With DFT (PBEsol), we obtain for tetragonal RbAgO in No. 139 ((100) in-plane biaxial strain of -1%) a mean electron effective mass of 0.48 m_e.
Calculations on trigonal Cd3ZnSe4 in No. 156 with DFT (PBE) yield a mean electron effective mass of 0.07 m_e.
Calculations on anti-CdCl2-type Cs2O in R-3m with r2SCAN meta-GGA yield a mean electron effective mass of 0.38 m_e.
With DFT (PBE), we obtain for monoclinic SnSi5Ge6 in No. 5 (remark: doubtful) a mean electron effective mass of 0.14 m_e.
With PBEsol+D3(BJ), we obtain for MgZn6O7 in R3m (+3% biaxial strain in the (0001) plane) a mean electron effective mass of 0.16 m_e.
Calculations on monoclinic WMoO6 in No. 11 (under uniaxial strain of -2.4% in the [010] direction) with rev-vdW-DF2 yield a mean electron effective mass of 0.61 m_e.
With DFT (PBE), we obtain for trigonal Mg4As2O9 in No. 165 (-3.6% biaxial strain parallel to (0001), zero out-of-plane strain) a mean electron effective mass of 0.42 m_e.
With DFT (PBEsol), we obtain for orthorhombic lanthanum lutetium oxide a mean electron effective mass of 1.88 m_e.
With DFT-LDA, we obtain for hexagonal WMo3S8 in No. 187 a mean electron effective mass of 0.61 m_e.
With DFT (PBE), we obtain for rhombohedral B6N5P in No. 146 (-3.6% biaxial strain parallel to (0001), zero out-of-plane strain) a mean electron effective mass of 0.40 m_e.
With DFT (PBE), we obtain for monoclinic OsRu3As8 in No. 12 a mean electron effective mass of 0.74 m_e.
With DFT (PBE), we obtain for orthorhombic Sr2ScTaO6 in No. 25 (remark: doubtful) a mean electron effective mass of 0.55 m_e.
With r2SCAN+D4, we obtain for trigonal Al4Se3S in No. 156 a mean electron effective mass of 0.74 m_e.
Calculations on fluorite-type mercuric fluoride (at 2.5 gigapascals) with PBEsol+SOC yield a mean electron effective mass of 0.27 m_e.
With DFT-LDA, we obtain for rhombohedral ZnBi2SnO6 in No. 146 a mean electron effective mass of 1.05 m_e.
With DFT-LDA, we obtain for rhombohedral YScIn2N4 in No. 166 (remark: doubtful) a mean electron effective mass of 0.58 m_e.